compound  symmetry  functional  rigidity modulus [GPa]  Young's modulus (Y) [GPa]
Ca3CuAg  P21/m  r2SCAN  13  35
Gd3Y3Fe23  No. 160  r2SCAN  64  162